Computed values

ωB97M-V//ωB97X-D3(BJ) run on gaseous ScCl2(thf), name: dichloro(tetrahydrofuran)scandium (remark: not checked against measurements; spin-contaminated) finished: adiabatic electron affinity (the anion is in loosely held pieces) = 0.19 eV
PBE0-D3(BJ)//ωB97X-D3(BJ) run on gaseous CuCp(NCMe), name: (acetonitrile)(cyclopentadienyl)copper (remark: not checked against measurements; the ion may have a lower form) finished: adiabatic electron affinity (the anion is rearranged) = 0.27 eV
ωB97M-V//ωB97X-D3(BJ) run on gaseous ScEt(OH), name: ethyl(hydroxo)scandium (remark: not checked against measurements) finished: adiabatic electron affinity = 0.71 eV
ωB97M-V//ωB97X-D3(BJ) run on gaseous SiF2(hmds), name: (bis(trimethylsilyl)amido)difluorosilicon (remark: not checked against measurements) finished: adiabatic electron affinity = 2.13 eV
PBE0-D3(BJ)//ωB97X-D3(BJ) run on gaseous W(CO)4(NCMe), name: (acetonitrile)tetracarbonyltungsten (remark: not checked against measurements; the ion may have a lower form) finished: adiabatic electron affinity = 1.60 eV
r2SCAN-D4//ωB97X-D3(BJ) run on gaseous Cr(CO)5(SMe2), name: pentacarbonyl(dimethyl sulfide)chromium (remark: not checked against measurements) finished: adiabatic electron affinity (the anion is in loosely held pieces) = 1.19 eV, anion vertical detachment energy (the anion is in loosely held pieces) = 2.73 eV
ωB97M-V//ωB97X-D3(BJ) run on gaseous Pt(MeCp)Me(NH2), name: amido(methyl)(methylcyclopentadienyl)platinum (remark: not checked against measurements) finished: adiabatic electron affinity = 1.41 eV
CCSD(T)//ωB97X-D3(BJ) run on gaseous ZnEt2(AsH3), name: (arsine)diethylzinc (remark: not checked against measurements; the ion is at best metastable) finished: adiabatic electron affinity = -0.30 eV, anion vertical detachment energy = 1.05 eV
CCSD(T)//ωB97X-D3(BJ) run on gaseous HfH2, name: hafnium dihydride finished: adiabatic electron affinity = 0.67 eV
ωB97M-V//ωB97X-D3(BJ) run on gaseous V(O)Et2, name: diethyloxovanadium (remark: not checked against measurements) finished: adiabatic electron affinity (the anion is rearranged) = 1.25 eV